Simulation summary

| Formula | Case | Method | Remark | Result |
|---|---|---|---|---|
| amorphous phase of In-Ga-Zn-O with 1:2:1 cation stoichiometry | O atom (bonded to 1 In, 2 Ga and 1 Zn at 2.00 to 2.19 Å), quenched, defect-free, sample ID 5 | HSE06 on r2SCAN geometries | such values missed their lab check; a learned potential made the glass | ¹⁷O quadrupolar coupling constant C_Q -1.75 MHz |
| amorphous phase of In-Ga-Zn-O with 2:3:1 cation stoichiometry | O atom (bonded to 1 In and 2 Ga; to 3 Ga without the defect; 1.45 Å from the defect) at an O vacancy (charge +2; the missing O was bonded to 1 In and 2 Ga; nearest metals In at 1.9 Å, Ga at 2.5 Å, Ga at 2.6 Å, Ga at 3.0 Å and Ga at 3.3 Å) | HSE06 on r2SCAN geometries | such values missed their lab check; a learned potential made the glass | ¹⁷O quadrupolar coupling constant C_Q 5.21 MHz |
| a-In-Ga-O (cation ratio In:Ga = 1:5) | O atom (bonded to 1 In and 2 Ga at 1.83 to 2.11 Å), quenched, defect-free, sample ID 5 | HSE06 on r2SCAN geometries | such values missed their lab check; a learned potential made the glass | ¹⁷O quadrupolar coupling constant C_Q 5.14 MHz |
| a-Ga₂O₃ | O atom (bonded to 3 Ga; to 4 Ga without the defect; 2.19 Å from the defect) at an O vacancy (charge +2; the missing O was bonded to 3 Ga; nearest metals Ga at 2.1 Å, Ga at 2.1 Å, Ga at 2.2 Å, Ga at 3.1 Å and Ga at 3.1 Å) | LAK on r2SCAN geometries | such values missed their lab check; a learned potential made the glass | ¹⁷O quadrupolar coupling constant C_Q 3.79 MHz |
| a-InGaZnO₄ obtained at a quenching rate of 3 K ps⁻¹ | O atom (bonded to 2 In, 1 Ga and 1 Zn; 3.35 Å from the defect) at an O vacancy holding one H (charge -1; as H on metal; the missing O was bonded to 1 In, 1 Ga and 2 Zn; nearest metals Zn at 1.3 Å, Ga at 1.9 Å, Zn at 1.9 Å, In at 2.6 Å and Ga at 3.2 Å) | LAK on r2SCAN geometries | such values missed their lab check; a learned potential made the glass; it may ionize in a larger cell; metals trap two of the electrons, and in HSE06 such forms are almost never as stable as charge +1 | ¹⁷O quadrupolar coupling constant C_Q 4.80 MHz |
| amorphous phase of In-Ga-Zn-O with 3:2:1 cation stoichiometry | O atom (bonded to 3 In; 3.25 Å from the defect) at interstitial H (charge +1; as a hydroxyl; nearest metals Ga at 2.5 Å, In at 2.6 Å, In at 2.8 Å, In at 3.1 Å and In at 3.3 Å) | HSE06 on r2SCAN geometries | such values missed their lab check; a learned potential made the glass | ¹⁷O quadrupolar coupling constant C_Q 6.06 MHz |
| a-In-Ga-O (cation ratio In:Ga = 2:1) | O atom (bonded to 4 In; 3.34 Å from the defect) at an O vacancy (charge 0; the missing O was bonded to 3 In; nearest metals In at 1.6 Å, In at 1.9 Å, In at 2.3 Å, In at 3.3 Å and In at 3.5 Å) | r2SCAN meta-GGA | such values missed their lab check; a learned potential made the glass | ¹⁷O quadrupolar coupling constant C_Q 2.55 MHz; η (EFG) 0.55 |
| a-In-Zn-O (cation ratio In:Zn = 5:1) | O atom (bonded to 3 In; 2.88 Å from the defect) at interstitial H (charge +1; as a hydroxyl; nearest metals Zn at 2.4 Å, In at 2.7 Å, In at 2.8 Å, In at 3.0 Å and In at 3.5 Å) | r2SCAN meta-GGA | such values missed their lab check; a learned potential made the glass; the sign means little, as η is near 1 | ¹⁷O quadrupolar coupling constant C_Q 5.24 MHz; η (EFG) 0.98 |
| amorphous phase of In-Ga-Zn-O with 3:1:1 cation stoichiometry | O atom (bonded to 2 In, 1 Ga and 1 Zn at 1.99 to 2.35 Å), quenched, defect-free, sample ID 7 | r2SCAN meta-GGA | such values missed their lab check; a learned potential made the glass | ¹⁷O quadrupolar coupling constant C_Q 3.18 MHz; η (EFG) 0.15 |
| amorphous Ga-Zn oxide (Ga:Zn = 1:2) | O atom (bonded to 2 Ga and 2 Zn at 1.85 to 2.25 Å), defect-free, quenched sample 6 | r2SCAN meta-GGA | such values missed their lab check; a learned potential made the glass | ¹⁷O quadrupolar coupling constant C_Q -2.58 MHz; η (EFG) 0.65 |
| a-In-Zn-O (cation ratio In:Zn = 1:1) | O atom (bonded to 2 In and 1 Zn; 2.57 Å from the defect) at interstitial H (charge -1; as H on metal; nearest metals Zn at 1.6 Å, In at 1.9 Å, Zn at 2.2 Å, In at 3.2 Å and In at 3.2 Å) | HSE06 on r2SCAN geometries | such values missed their lab check; a learned potential made the glass; usually not the lowest form at this charge | ¹⁷O quadrupolar coupling constant C_Q 5.44 MHz |
| a-In-Zn-O (cation ratio In:Zn = 2:1) | O atom (bonded to 4 In; 3.36 Å from the defect) at an O vacancy (charge 0; the missing O was bonded to 3 In; nearest metals In at 1.7 Å, In at 2.3 Å, In at 2.5 Å, In at 3.0 Å and In at 3.2 Å) | HSE06 on r2SCAN geometries | such values missed their lab check; a learned potential made the glass; the structure isn't a minimum in HSE06 | ¹⁷O quadrupolar coupling constant C_Q 2.79 MHz |
| amorphous phase of In-Ga-Zn-O with 2:1:1 cation stoichiometry | O atom (neighbours Zn at 2.05 Å (which has 4 O), In at 2.16 Å (5 O), In at 2.16 Å (5 O), In at 2.38 Å (6 O); 2.57 Å from the defect) at an O vacancy holding one H (charge -1; as H on metal; the missing O was bonded to 1 Ga and 2 Zn; nearest metals Zn at 1.6 Å, Ga at 1.6 Å, Zn at 2.6 Å, Zn at 2.7 Å and Zn at 3.4 Å) | LAK on r2SCAN geometries | such values missed their lab check; a learned potential made the glass; it may ionize in a larger cell; metals trap two of the electrons, and in HSE06 such forms are almost never as stable as charge +1 | ¹⁷O quadrupolar coupling constant C_Q -1.05 MHz; η (EFG) 0.55 |
| a-Ga-Zn-O (cation ratio Ga:Zn = 5:1) | O atom (neighbours Ga at 1.84 Å (which has 4 O), Ga at 1.89 Å (4 O), Ga at 1.96 Å (4 O); 1.68 Å from the defect) at an O vacancy holding two H (charge 0; as two H on metals; the missing O was bonded to 3 Ga; nearest metals Ga at 1.7 Å, Ga at 1.9 Å, Ga at 2.0 Å, Ga at 3.2 Å and Zn at 3.2 Å) | r2SCAN meta-GGA | such values missed their lab check; a learned potential made the glass; includes a lasting rearrangement of the glass | ¹⁷O quadrupolar coupling constant C_Q 7.15 MHz; η (EFG) 0.39 |
| amorphous In-Zn oxide (In:Zn = 1:2) | O atom (neighbours Zn at 2.02 Å (which has 4 O), Zn at 2.02 Å (4 O), Zn at 2.05 Å (4 O), In at 2.15 Å (5 O); 1.66 Å from the defect) at an O vacancy (charge +2; the missing O was bonded to 1 In and 3 Zn; nearest metals Zn at 1.8 Å, In at 2.5 Å, Zn at 2.5 Å, Zn at 2.6 Å and In at 3.3 Å) | HSE06 on r2SCAN geometries | such values missed their lab check; a learned potential made the glass; includes a lasting rearrangement of the glass | ¹⁷O quadrupolar coupling constant C_Q -2.75 MHz; η (EFG) 0.71 |
| a-Ga-Zn-O (cation ratio Ga:Zn = 2:1) | O atom (bonded to 2 Ga and 1 Zn; 2.71 Å from the defect) at an O vacancy holding one H (charge -1; as H on metal; the missing O was bonded to 3 Ga; nearest metals Ga at 1.5 Å, Ga at 2.0 Å, Zn at 2.7 Å, Ga at 2.8 Å and Zn at 3.4 Å) | LAK on r2SCAN geometries | such values missed their lab check; a learned potential made the glass; metals trap two of the electrons | ¹⁷O quadrupolar coupling constant C_Q -4.75 MHz |